DFT results

Crystal & System & Method & Remark & Δφ$_{bn}$ (positive if EWF rises) [eV] \\
\hline
O on N's site in a stack of monoclinic HfO2(010) between TiN(001) electrodes with 3.7 more O per nm² & at interface 1, in the electrode monolayer next to the oxide, with 5 Ti–defect bonds, 9.4×10¹³ cm⁻² & DFT-r2SCAN & one site in one model; only its sign was checked against measurements & -0.02 \\
substitutional Ta on the Hf site in the TaC(001)/m-HfO$_{2}$(001)/TaC(001) metal–insulator–metal stack & 3.3 Å from the electrode's outer plane at interface 1, in the monoclinic HfO2, at a site bonded to 1 C + 5 O, 7.5×10¹³ per cm² & DFT-r2SCAN & one site in one model; the defect moves or rebonds away from this site; includes another atom's leaving its site; includes a wider rearrangement of the stack; another form of the defect shifts it differently; only its sign was checked against measurements & 0.67 \\
Cl_O in orthorhombic Hf$_{0.5}$Zr$_{0.5}$O$_{2}$ between TiN(111) electrodes with 5.6 extra O per nm² & d = 1.6 Å from the electrode's outermost plane, interface 2, 3 Ti + 1 Zr coordination, 6.3×10¹³ cm^-2 & LAK & one site in one model; the oxide holds a little charge at the Fermi level; only its sign was checked against measurements & -0.10 \\
C_O substitution in the TiN(001)/amorphous Al$_{2}$O$_{3}$/TiN(001) sandwich & d = 2.1 Å from the electrode's outermost plane, interface 1, 3 Al + 1 Ti coordination, 8.6×10¹³ cm^-2 & DFT-r2SCAN & one site in one model; includes a wider rearrangement of the stack; only its sign was checked against measurements & 0.32 \\
interstitial O in a heterostructure of amorphous HfO$_{2}$ between TaN(001) electrodes & within the electrode, d = 3.3 Å from interface 1, 8.0×10¹³ cm^-2 & DFT-HSE06 & one site in one model; includes a wider rearrangement of the stack; only its sign was checked against measurements & 0.06 \\
interstitial N atom in a symmetric Pt(111)/amorphous HfO$_{2}$/Pt(111) structure & 0.9 Å from the outermost atomic plane of the electrode at interface 1, 9.9×10¹³ cm⁻² & DFT-r2SCAN & one site in one model; only its sign was checked against measurements & 0.00 \\
Ru vacancy in a stack of amorphous HfO2 between Ru(0001) electrodes & 12-fold Ru-coordinated site in the electrode, 4.2 Å from interface 1, 10.5×10¹³ cm⁻² & DFT-HSE06 & one site in one model; run without spin; only its sign was checked against measurements & -0.05 \\
interstitial O atom in a symmetric Pt(111)/amorphous Al$_{2}$O$_{3}$/Pt(111) structure & within the electrode, d = 3.9 Å from interface 1, 9.9×10¹³ cm^-2 & DFT-r2SCAN & one site in one model; includes a wider rearrangement of the stack; another form of the defect shifts it differently; only its sign was checked against measurements & 0.11 \\
O vacancy in a stack of amorphous HfO2 and amorphous SiO2 between TiN(001) electrodes with 1.7 more O per nm² & z = 2.1 Å from the electrode's outer plane, interface 1 (with amorphous HfO$_{2}$), 2 Hf + 1 Ti coordination, 8.6×10¹³ cm⁻² & LAK & one site in one model; the defect moves or rebonds away from this site; only its sign was checked against measurements & 0.03 \\
O vacancy in W(110)/m-HfO$_{2}$(010)/W(110) & distance to the outermost electrode plane 4.4 Å, interface 2, in HfO$_{2}$ (monoclinic), coordination 3 Hf, sheet density 9.4×10¹³ cm⁻² & DFT-HSE06 & one site in one model; only metastable here; another form of the defect shifts it differently; only its sign was checked against measurements & -0.48 \\
an O vacancy in a stack of amorphous HfO2 between Ti3AlC(001) electrodes & 3.8 Å from the electrode's outer plane at interface 1, in the amorphous HfO2, at a site bonded to 4 Hf, 7.2×10¹³ per cm² & LAK & one site in one model; only its sign was checked against measurements & 0.03 \\
C on N's site in a stack of monoclinic ZrO2(010) between TiN(001) electrodes with 5.5 more O per nm² & in the electrode's outer plane at interface 1, at a site bonded to 5 Ti, 9.2×10¹³ per cm² & DFT-r2SCAN & one site in one model; only its sign was checked against measurements & 0.06 \\
O vacancy in an Ru(0001)-electrode stack of amorphous SiO$_{2}$ holding 1.1 more O per nm² & d = 1.8 Å from the electrode's outermost plane, interface 2, 2 Ru + 1 Si coordination, 10.5×10¹³ cm^-2 & DFT-r2SCAN & one site in one model; only its sign was checked against measurements & 0.32 \\
O site occupied by N in a stack of amorphous SiO$_{2}$ between two W(110) contacts with an extra 1.8 O per nm² & d = 1.3 Å from the electrode's outermost plane, interface 1, 1 Si + 2 W coordination, 8.8×10¹³ cm^-2 & DFT-r2SCAN & one site in one model; only its sign was checked against measurements & -0.01 \\
O_i in the Mo(110)/a-SiO$_{2}$/Mo(110) stack with 1.8 excess O per nm² & within the electrode, d = 3.3 Å from interface 1, 8.9×10¹³ cm^-2 & DFT-PBEsol & one site in one model; includes a wider rearrangement of the stack; only its sign was checked against measurements & -0.06 \\
O on N's site in a stack of amorphous SiO2 between TiN(001) electrodes with 1.7 more O per nm² & 4.2 Å inside the electrode from interface 2, at a site bonded to 6 Ti, 8.6×10¹³ per cm² & LAK & one site in one model; only its sign was checked against measurements & -0.02 \\